First-principles data

Compound & System & Functional & Remark & H$_{rel}$ (298 K, separated reactants as zero) [kJ/mol] \\
\hline
reactant complex of the gas-phase abstraction Ru(cod)(CO)3 + O → Ru(cyclo[CH2CH2CHCHCH2CHCHCH])(CO)3 + OH & triplet; cod: 1,5-cyclooctadiene & PW6B95-D3(BJ)//ωB97X-D3(BJ) & not checked against measurements & -130.2 \\
reactant complex of the gas-phase protolysis VOCl$_3$ + HN(CH$_3$)$_2$ → VO(N(CH$_3$)$_2$)Cl$_2$ + HCl & singlet state & ωB97M-V//ωB97X-D3(BJ) & not checked against measurements & -79.3 \\
the product complex of the gas-phase protolysis MoF6 + CH3C(O)OH → Mo(CH3C(O)O)F5 + HF & singlet & PBE0-D3(BJ)//ωB97X-D3(BJ) & not checked against measurements & 4.8 \\
the product complex of the gas-phase protolysis Ru(dmpd)2 + HI → Ru(dmpd)I + Hdmpd & singlet; Hdmpd: 2,4-dimethyl-1,3-pentadiene, dmpd: 2,4-dimethylpentadienyl & r2SCAN-D4//ωB97X-D3(BJ) & not checked against measurements & -95.6 \\
product complex for the gas-phase ligand-exchange reaction SnH$_2$Cl$_2$ + AlH$_3$ → SnH$_3$Cl + AlH$_2$Cl & singlet state & ωB97M-V//ωB97X-D3(BJ) & not checked against measurements & -138.2 \\
entrance-channel complex of the gas-phase In(CH$_3$)$_3$ + CH$_3$CH$_2$OH → In(CH$_3$CH$_2$O)(CH$_3$)$_2$ + CH$_4$ protolysis & singlet state & PBE0-D3(BJ)//ωB97X-D3(BJ) & not checked against measurements & -45.1 \\
product complex of the gas-phase ligand exchange Cu(iPr-amd) + SiCl4 → CuCl + SiCl3N(C(CH3)(NCH(CH3)2))(CH(CH3)2) & singlet; iPr-amd: N,N'-diisopropylacetamidinate & PBE0-D3(BJ)//ωB97X-D3(BJ) & not checked against measurements & -206.6 \\
reactant complex of the gas-phase reaction Ru(dmpd)2 + Si(OH)(NH2)3 → Ru(OSi(NH2)3)(dmpd) + Hdmpd & singlet; second reactant: a molecular model of a silanol on nitride; surface modeled: silicon nitride; Hdmpd: 2,4-dimethyl-1,3-pentadiene, dmpd: 2,4-dimethylpentadienyl & PBE0-D3(BJ)//ωB97X-D3(BJ) & not checked against measurements & -21.9 \\
entrance-channel complex of the gas-phase Mo(OH)$_3$Cl$_2$ + H$_2$O → Mo(OH)$_4$Cl + HCl protolysis & S = 1/2 & PBE0-D3(BJ)//ωB97X-D3(BJ) & not checked against measurements & -49.1 \\
ligand-exchange intermediate for WO2Cl2(g) + AlH(CH3)2(g) → WH(O)2Cl(g) + Al(CH3)2Cl(g) & singlet state, after bond formation but before bond cleavage & PW6B95-D3(BJ)//ωB97X-D3(BJ) & not checked against measurements & -109.1 \\
entrance-channel complex of the gas-phase Al(CH$_3$)$_2$Cl + O → Al(CH$_2$)(CH$_3$)Cl + OH abstraction & triplet multiplicity & r2SCAN-D4//ωB97X-D3(BJ) & not checked against measurements & -182.8 \\
entrance-channel complex of the gas-phase GaHF$_2$ + BH$_3$ → GaH$_2$F + BH$_2$F exchange reaction & singlet state & ωB97M-V//ωB97X-D3(BJ) & not checked against measurements & -96.3 \\
entrance-channel complex of the gas-phase W(NH$_2$)Br$_4$ + NH$_3$ → W(NH$_2$)$_2$Br$_3$ + HBr protolysis & S = 1/2 & ωB97M-V//ωB97X-D3(BJ) & not checked against measurements; strong spin-orbit coupling is left out & -105.4 \\
reactant complex of the gas-phase protolysis Hf(N(CH3)2)3Cp + CH3OH → Hf(N(CH3)2)2(CH3O)Cp + HN(CH3)2 & singlet state & r2SCAN-D4//ωB97X-D3(BJ) & not checked against measurements & -31.4 \\
the product complex of the gas-phase ligand exchange RuH(O)F3 + SiH4 → RuH2(O)F2 + SiH3F & singlet & PW6B95-D3(BJ)//ωB97X-D3(BJ) & not checked against measurements; a species has a lower, rearranged form & -178.8 \\
product complex of the gas-phase ligand exchange NiH(tmeda)Cl + SiH4 → NiH2(tmeda) + SiH3Cl & triplet; tmeda: tetramethylethylenediamine & PBE0-D3(BJ)//ωB97X-D3(BJ) (ωB97X-V for some structures) & not checked against measurements; a ground state's spin is unsure & 46.6 \\
reactant complex of the gas-phase oxidative addition Pt(CH3)2(cod) + HF → PtH(CH3)2(cod)F & singlet; cod: 1,5-cyclooctadiene & r2SCAN-D4//ωB97X-D3(BJ) & not checked against measurements & -35.6 \\
entrance-channel complex of the gas-phase Ga(C$_2$H$_5$)$_2$(OH) + H$_2$O → Ga(C$_2$H$_5$)(OH)$_2$ + C$_2$H$_6$ protolysis & singlet state & ωB97M-V//ωB97X-D3(BJ) & not checked against measurements & -53.0 \\
the product complex of the gas-phase protolysis Pt(CH3O)F5 + CH3OH → Pt(CH3O)2F4 + HF & triplet & r2SCAN-D4//ωB97X-D3(BJ) & not checked against measurements; a species has a lower, rearranged form; strong spin-orbit coupling is left out & -137.6 \\
reactant complex of the gas-phase protolysis TiCp(OH)2Cl + H2O → TiCp(OH)3 + HCl & singlet state & PW6B95-D3(BJ)//ωB97X-D3(BJ) & not checked against measurements & -30.4 \\
the reactant complex of the gas-phase oxidative addition Mo(CH2CHCHCH2)2 + CH3CH2I → Mo(CH2CHCHCH2)2(C2H5)I & triplet & PW6B95-D3(BJ)//ωB97X-D3(BJ) & not checked against measurements & -56.3 \\
product complex of the gas-phase abstraction Ir(Me-amd)(CO)2 + NH2 → Ir(CH3NC(CH3)NCH2)(CO)2 + NH3 & doublet; Me-amd: N,N'-dimethylacetamidinate & ωB97M-V//ωB97X-D3(BJ) & not checked against measurements & -107.2 \\
intermediate species in the vapor-phase ligand exchange of TiF$_4$ with SnCl$_4$ producing TiClF$_3$ and SnCl$_3$F & singlet state, after bond formation but before bond cleavage & PBE0-D3(BJ)//ωB97X-D3(BJ) & not checked against measurements & 32.6 \\
product complex for the gas-phase ligand-exchange reaction Nb(CH$_3$)$_3$Cl$_2$ + BH$_3$ → NbH(CH$_3$)$_2$Cl$_2$ + BH$_2$CH$_3$ & singlet state & PW6B95-D3(BJ)//ωB97X-D3(BJ) & not checked against measurements & -158.3 \\